formula, case, functional, remark, calculated band gap (counting any defect levels) [eV]
tetragonal (P42/nmc) HfO2 with Ti on 9.38% of the cation sites, "stress-free, one quasi-random Hf29Ti3O64 cell", HSE06 on r2SCAN+rVV10 geometries, "not checked against measurements; the tetragonal cell is distorted, and is tetragonal only on average", 5.18